Simulation summary

crystal & symmetry & theory & net magnetic moment [μB per atom] \\
\hline
ZnVP2S6 & C2 & r2SCAN+rVV10 & 0.00 \\
PdP2 & C2/c & DFT-r2SCAN & 0.00 \\
β-gallium oxyhydroxide & Pmn21 & DFT-r2SCAN & 0.00 \\
calcium cyanamide (CaCN2) & R-3m & DFT-r2SCAN & 0.00 \\
Na2Sn2Se3 & I213 & r2SCAN+rVV10 & 0.00 \\
bismuth cobalt manganese oxide Bi2CoMnO6 & C2/c & r2SCAN+U & 0.60 \\
chromium(III) fluoride (CrF3) & R-3c & r2SCAN+U & 0.00 \\
SbAs3Te6 & P21/m & r2SCAN+rVV10 & 0.00 \\